Compound  Space group  Case  Theory  Remark  Density of states within about 0.2 eV of the Fermi energy [states/eV per atom]
Ba2 Cu1 P1 Pd6  R-3m  (11-20)-oriented surface, 6.8 Å thick  HSE06  -  0.312
Ag3 Ga1 Mg1 Zn1  P21/m  (100)-oriented surface, 14.8 Å thick  r²SCAN+SOC  doubtful  0.351